DFT results

Compound  Space group  Case  Theory  Shortest Ir–Sb separation, defect charge -2 [Å]  Ir dopant offset from the lattice site at q = -2 [Å]
ordered Ga$_{0.5}$Al$_{0.5}$Sb  P$\bar{4}$m2  Ir$_{Al}$ center, chemically ordered alloy  DD-RSH-CAM  2.54  0.18